amorphous SiO2 with 4.1 F per nm², band of the symmetric Si-F stretch of F bonded to Si (one mode per cell), 1.5 nm² cell by r2SCAN+rVV10 (remark: one small patch, and a learned potential made the glass) → mean bond length ⟨r⟩ of the stretching bonds 1.576 angstrom, Cartesian harmonic force constant k coupling the two atoms along their bond 31.8 eV/Å², portion of the band attributable to the stated motion 72 %
otherwise hydrogen-covered germanium (110) face, band of the symmetric Si-Cl stretch of Cl bonded to Si (one mode per cell) at the reacting site after the step SiH2Cl2(g) → SiHCl2* + H* (at two bonded surface atoms (bare Ge and bare Ge)), 1.4 nm² supercell by PBEsol (remark: the product may have lower forms) → mean bond length ⟨r⟩ of the stretching bonds 2.063 angstrom
bare silicon (001) surface with a 2×1 reconstruction, band of the As-H stretch of AsH2 bonded to Ge (the higher in wavenumber of 2 such; one mode per cell) at the reacting site after the step AsH3(g) → AsH2* + H* (at neighbouring atoms of two dimers in one row (bare Ge and bare Ge)), 2.4 nm² supercell by PBEsol (remark: the product may have lower forms) → mean bond length ⟨r⟩ of the stretching bonds 1.537 angstrom
hydroxylated (-111)-oriented monoclinic HfO2 surface with 2.3 × 10¹⁴ terminal and 2.3 × 10¹⁴ bridging OH per cm², band of the symmetric C-H stretch of CH3 bonded to Si (the higher in wavenumber of 2 such; one mode per cell) at the reacting site after the step O-H* + SiMe2(NMe2)2 → O-SiMe2(NMe2)* + HNMe2, 1.3 nm² supercell by r2SCAN+rVV10 (remark: the product may have lower forms) → mean bond length ⟨r⟩ of the stretching bonds 1.094 angstrom, Cartesian harmonic force constant k coupling the two atoms along their bond 30.0 eV/Å²
bare α-Al2O3(0001), band of the C-H stretch of CH3 bonded to Si (one mode per cell) at the reacting site after the step SiMe3(NMe2) → SiMe3* + NMe2*, 1.4 nm² cell by PBEsol (remark: the product may have lower forms) → mean bond length ⟨r⟩ of the stretching bonds 1.101 angstrom
AlN(10-10) with NH2 and H coadsorbed one per site on all first-layer Al and N atoms respectively, band of the N-H stretch of weakly hydrogen-bonded NH bonded to three Al (2 modes per cell) at the reacting site before the step N-H* + HfCl4 → N-HfCl3* + HCl, 0.9 nm² supercell by PBEsol → mean bond length ⟨r⟩ of the stretching bonds 1.044 angstrom
β-Si3N4(0001) with no adsorbed species, band of the N-C stretch of CH2 bonded to C and N (mixed with the rock of CH3 bonded to N; rock of CH3 bonded to C; the 2nd highest in wavenumber of 3 such; 2 modes per cell) at the reacting site after the step Hf(NEtMe)4 → Hf(NEtMe)3* + NEtMe*, 1.5 nm² supercell by PBEsol (remark: the product may have lower forms) → mean bond length ⟨r⟩ of the stretching bonds 1.465 angstrom
clean Si0.5Ge0.5(001)-2×1, band of the Si-Ge stretch of GeH3 bonded to Si (mixed with the motion of the slab's own bonds; one mode per cell) at the reacting site after the step GeH4(g) → GeH3* + H* (at the two atoms of one dimer (bare Si and bare Si)), 2.5 nm² supercell by rev-vdW-DF2 (remark: the product may have lower forms) → mean bond length ⟨r⟩ of the stretching bonds 2.387 angstrom